- CH2OH on Si-terminated tetragonal MoSi2(112): optB88-vdW//rev-vdW-DF2 (remark: the same calculation in rev-vdW-DF2 missed its lab check) energy of formation from CH4(g), H2O(g) and H2(g) 0.59 eV
- CH3CH2CH2CH2 adsorbed on Si-terminated ZrSi2(021) (axes c < a < b): r2SCAN+rVV10//rev-vdW-DF2 (remark: the same calculation in rev-vdW-DF2 missed its lab check) formation energy ΔEf with respect to gaseous CH4 and H2 1.56 eV
- Ta(CH3)Cl4 adsorbed on Al-terminated Al3Ta(110): optB88-vdW//rev-vdW-DF2 (remark: the same calculation in rev-vdW-DF2 missed its lab check) formation energy ΔEf with respect to solid tantalum and gaseous CH4, HCl and H2 -4.79 eV
- CCHC(C)O* on Mo(321): optB88-vdW//rev-vdW-DF2 (remark: the same calculation in rev-vdW-DF2 missed its lab check) energy of formation from CH4(g), H2O(g) and H2(g) 2.92 eV
- F at an interstitial site in amorphous In-Zn oxide (In:Zn = 1:3 at. ratio), site where it relaxes to a fluoride ion in charge state -1, F coordinated to two Zn atoms at 2.03 and 2.07 Å, EF at the CBM, relative to ½F2: DD-PBE0 (remark: a learned potential made the glass; not checked against measurements; one site in one model) formation energy at charge -1 -3.02 eV
- Mo(HN(CH3)2)N adsorbed on Mo/N-terminated β-Mo2N(001): RPBE//rev-vdW-DF2 (remark: the same calculation in rev-vdW-DF2 missed its lab check; the program warned about an electronic state) formation energy ΔEf with respect to solid molybdenum and gaseous CH4, NH3 and H2 2.90 eV
- cyclo[CH2CHCHCHCHCH] adsorbed on Ru(0001) precovered with 9.8 O per nm², slab cell with a surface area of 1.02 nm²: RPBE//rev-vdW-DF2 (remark: the same calculation in rev-vdW-DF2 missed its lab check on clean surfaces; an adsorbed state may be short-lived) formation energy ΔEf with respect to gaseous CH4 and H2 7.87 eV, ΔE_ads relative to the clean surface (positive = weaker adsorption) 1.50 eV
- peroxide O-O bond arising from self-trapping of holes (net charge +2) in amorphous In-Ga-Zn-O with [In]:[Ga]:[Zn] = 5:1:6, on atoms within a few Å of an O site at the top of the valence band, originally bonded to Zn at 1.99 Å, Zn at 2.01 Å, In at 2.10 Å, Zn at 2.17 Å, Fermi level at the conduction band minimum, against the perfect film: DD-PBE0 (remark: a learned potential made the glass; not checked against measurements, and a related check on crystals missed; one site in one model) formation energy at charge +2 3.92 eV
- an O vacancy near the interface of SiO2 on 4H-SiC(11-20), 2.2 Å into the amorphous SiO2 from interface 2, at a site bonded to 2 Si, Fermi level at the VBM of 4H-SiC, against O2 molecules: r²SCAN (remark: one site in one model; not converged with the cell's size; not checked against measurements) formation energy of the defect with charge q = +2 7.44 eV
- self-trapped holes (a peroxide at charge +2) in amorphous In-Ga-Zn oxide (In:Ga:Zn = 1:3:2), on atoms within a few Å of an O site at the top of the valence band, originally bonded to Ga at 1.84 Å, Ga at 1.86 Å, Zn at 1.97 Å, Fermi level at the conduction band minimum, against the perfect film: HISS (remark: a learned potential made the glass; not checked against measurements, and a related check on crystals missed; one site in one model) formation energy at charge +2 5.04 eV
- O at an interstitial site in amorphous In-Zn oxide (In:Zn = 1:2 at. ratio), at a site where it rests at charge 0 as a peroxide ion, with O bonded to Zn at 1.97 Å, In at 2.09 Å, and O bonded to Zn at 2.06 Å, Zn at 2.12 Å, Zn at 2.18 Å, Fermi level at the conduction band minimum, against ½O2: HSE (remark: a learned potential made the glass; not checked against measurements, and a related check on crystals missed; one site in one model) formation energy at charge 0 0.75 eV, formation energy at charge -2 -0.10 eV
- SiHOCH(CH2N(CH3)2)(CH3) adsorbed on Ni/Si-terminated NiSi(111): RPBE//rev-vdW-DF2 (remark: the same calculation in rev-vdW-DF2 missed its lab check; the surface itself rearranges) formation energy referenced to gas-phase CH4, NH3, H2O, SiH4 and H2 5.37 eV
- BBr2* on W(110): optB88-vdW//rev-vdW-DF2 (remark: the same calculation in rev-vdW-DF2 missed its lab check; some starts fell apart, so it may be short-lived) energy of formation from HBr(g), BH3(g) and H2(g) -3.39 eV
- interstitial Cl in amorphous InGaZnO4 of low density (5.24 g/cm³), at a site where it rests at charge -1 as a chloride ion, with Cl bonded to Zn at 2.47 Å, In at 2.68 Å, Fermi level at the conduction band minimum, against ½Cl2: HSE06 (relaxed in HSE06) (remark: a learned potential made the glass; not checked against measurements; one site in one model) formation energy at charge -1 -1.32 eV
- nitrogen incorporated in place of oxygen in an amorphous oxide of In, Ga and Zn in the atomic ratio 1:1:2, O site with bonds to Zn (1.92, 1.95 Å) and In (2.11 Å) before defect formation, εF at the CBM, μ = ½E(N2) and ½E(O2): HSE (remark: a learned potential made the glass; not checked against measurements, and a related check on crystals missed; one site in one model) formation energy at charge -1 3.92 eV
- CH3C* on Co(0001): rev-vdW-DF2 (remark: this method missed its lab check) formation energy ΔEf with respect to gaseous CH4 and H2 1.32 eV
- AlI2 adsorbate on Al-terminated RuAl(100) bearing 20.5 O atoms nm⁻², slab cell with a surface area of 1.07 nm²: RPBE//rev-vdW-DF2 (remark: the same calculation in rev-vdW-DF2 missed its lab check on clean surfaces; the surface itself rearranges; the layer rearranges into a lower form than its reference; may include a further rebuilding of the surface) formation energy referenced to solid Al and gas-phase HI and H2 -4.50 eV, ΔE_ads relative to the clean surface (positive = weaker adsorption) -1.91 eV
- SiH3(ads) on Ir(111) with an initial acetylacetonate coverage of 3.1 per nm², 1.61 nm² cell, acac: acetylacetonate: r2SCAN+rVV10//rev-vdW-DF2 (remark: the same calculation in rev-vdW-DF2 missed its lab check on clean surfaces; a bond is so stretched that an adsorbate may be little more than its pieces; the layer rearranges into a higher form than its reference, and a lower one may exist; the layer has a lower arrangement that the search missed; the search may have missed a lower arrangement of the layer) formation energy ΔEf with respect to gaseous SiH4 and H2 -2.14 eV
- adsorbed CH3CCHC(CH3)O on Al/Ni-terminated NiAl(110): optB88-vdW//rev-vdW-DF2 (remark: the same calculation in rev-vdW-DF2 missed its lab check) energy of formation from CH4(g), H2O(g) and H2(g) 4.55 eV
- an O vacancy near the interface of SiO2 on Si3N4, 0.2 Å into the amorphous Si3N4 from interface 1, at a site bonded to 2 Si, Fermi level at the VBM of amorphous Si3N4, against O2 molecules: HISS (remark: one site in one model; the carrier is trapped on other atoms nearby; not checked against measurements) formation energy of the defect with charge q = -1 9.48 eV
- H interstitial near the amorphous HfO2/monolayer WSe2 interface, 0.3 Å into the monolayer WSe2 from interface 1, bonded to 1 O at charge +1, bonded to 1 Hf at charge -1, Fermi level at the VBM of monolayer WSe2, against H2 molecules: HISS (remark: one site in one model; its depth differs with its charge; not checked against measurements) formation energy of the defect with charge q = +1 -0.91 eV, formation energy of the defect with charge q = -1 1.91 eV
- N_O defect in a-In-Ga-O (In/Ga = 1/1), O site with bonds to Ga (1.90, 1.92 Å) and In (2.24 Å) before defect formation, εF at the CBM, μ = ½E(N2) and ½E(O2): r²SCAN (remark: a learned potential made the glass; not checked against measurements, and a related check on crystals missed; one site in one model; may include the glass's own relaxation) formation energy at charge -1 3.62 eV
- SiF3 on Ni-terminated δ-Ni2Si(100), axes b < a < c: rev-vdW-DF2 (remark: this method missed its lab check) energy of formation from HF(g), SiH4(g) and H2(g) -4.76 eV
- CH3CHC* on γ-TiAl(110) with Al termination: RPBE//rev-vdW-DF2 (remark: the same calculation in rev-vdW-DF2 missed its lab check) formation energy ΔEf with respect to gaseous CH4 and H2 3.51 eV
- CH3N* on Rh(111): rev-vdW-DF2 (remark: this method missed its lab check) energy of formation from CH4(g), NH3(g) and H2(g) 0.33 eV
- interstitial O in a non-crystalline In-Ga-Zn mixed oxide (In:Ga:Zn = 3:1:1 by moles of metal), at a site where it rests at charge 0 as a peroxide ion, with O bonded to In at 2.23 Å, In at 2.26 Å, and O bonded to In at 2.08 Å, Ga at 2.14 Å, Fermi level at the conduction band minimum, against ½O2: HSE06 (relaxed in HSE06) (remark: a learned potential made the glass; not checked against measurements, and a related check on crystals missed; one site in one model) formation energy at charge 0 0.52 eV, formation energy at charge -1 0.77 eV, formation energy at charge -2 0.00 eV
- CH2CN(CH2)CH2 adspecies on the Si termination of NiSi2(111): RPBE//rev-vdW-DF2 (remark: the same calculation in rev-vdW-DF2 missed its lab check) energy of formation from CH4(g), NH3(g) and H2(g) 5.98 eV
- Sc(CH3NC(CH3)NCH2)(Me-amd)2 adsorbed on Al/Sc-terminated Al3Sc(111), Me-amd: N,N'-dimethylacetamidinate: rev-vdW-DF2 (remark: this method missed its lab check) formation energy ΔEf with respect to solid scandium and gaseous CH4, NH3 and H2 7.65 eV
- CH3N(C)CH2CCH* on Ni(111): rev-vdW-DF2 (remark: this method missed its lab check) energy of formation from CH4(g), NH3(g) and H2(g) 4.77 eV
- F on O's site in amorphous In-Ga-Zn oxide (In:Ga:Zn = 2:3:1), at an O site originally bonded to Ga at 1.95 Å, Ga at 2.12 Å, In at 2.13 Å, In at 2.30 Å, Fermi level at the conduction band minimum, against ½F2 and ½O2: r²SCAN (remark: a learned potential made the glass; not checked against measurements; one site in one model; in a larger cell the conduction band may take its electrons) formation energy at charge -1 0.26 eV
- OOH* on Pt(111): RPBE//rev-vdW-DF2 (remark: the same calculation in rev-vdW-DF2 missed its lab check; some starts fell apart, so it may be short-lived) formation energy ΔEf with respect to gaseous H2O and H2 4.24 eV
- SiHN(CH3)2 on Si-terminated C54-TiSi2(111): r2SCAN+rVV10//rev-vdW-DF2 (remark: the same calculation in rev-vdW-DF2 missed its lab check) formation energy w.r.t. CH4(g) + NH3(g) + SiH4(g) + H2(g) 1.03 eV